Calculated properties

At the PBEsol level, SrCa2In4O9 [R32] (remark: doubtful: the cell and its end members may not have kept one structure) shows an energy of mixing from Sr3In4O9 and Ca3In4O9 in the R32 structure of -2.300 meV/atom.